Compound  System  Functional  Remark  Total cross section for ionization by electron impact at 100 eV [Å²]  Total cross section for ionization by electron impact at 200 eV [Å²]  Total cross section for ionization by electron impact at 500 eV [Å²]  Total cross section for ionization by electron impact at 1000 eV [Å²]
gaseous BF  name: boron monofluoride  binary-encounter-Bethe (BEB) theory on Hartree-Fock orbitals with an ωB97M-V threshold  not checked against measurements  2.69  2.28  1.43  0.896
gaseous TaOCl3  name: trichlorooxotantalum  binary-encounter-Bethe (BEB) theory on Hartree-Fock orbitals with an ωB97M-V threshold  not checked against measurements; Hartree-Fock's electronic state may differ from DFT's  13.2  10.6  6.30  3.83
gaseous PbCl3  name: lead trichloride  binary-encounter-Bethe (BEB) theory on Hartree-Fock orbitals with an ωB97M-V threshold  not checked against measurements; too low, as an outer core shell is left out  12.0  9.16  5.19  3.09
gaseous IrHF2  name: difluorohydridoiridium  binary-encounter-Bethe (BEB) theory on Hartree-Fock orbitals with an ωB97M-V threshold  not checked against measurements; Hartree-Fock's electronic state may differ from DFT's  6.97  6.18  3.99  2.52
gaseous Si(tBu)F3  name: (tert-butyl)trifluorosilane  binary-encounter-Bethe (BEB) theory on Hartree-Fock orbitals with an ωB97M-V threshold  not checked against measurements  14.5  12.3  7.59  4.70
gaseous HfCl3I  name: trichloroiodohafnium  binary-encounter-Bethe (BEB) theory on Hartree-Fock orbitals with an ωB97M-V threshold  not checked against measurements; Hartree-Fock's electronic state may differ from DFT's  16.4  12.5  7.15  4.28
gaseous CrO2(OH)  name: hydroxodioxochromium  binary-encounter-Bethe (BEB) theory on Hartree-Fock orbitals with an ωB97M-V threshold  not checked against measurements; its ionization threshold is unsure; Hartree-Fock's electronic state may differ from DFT's  6.82  6.18  4.06  2.58
gaseous tBuCl  name: tert-butyl chloride  binary-encounter-Bethe (BEB) theory on Hartree-Fock orbitals with an ωB97M-V threshold  not checked against measurements  13.4  10.5  6.13  3.70